Crystal; Space group; Case; Functional; Remark; Energy relative to the P-4m2 order with 100% unlike pairs [meV/atom]
Ti2Ru2CoCuAl2; P-4m2; P-4m2 order with 33% unlike pairs; SOGGA; doubtful; -36.56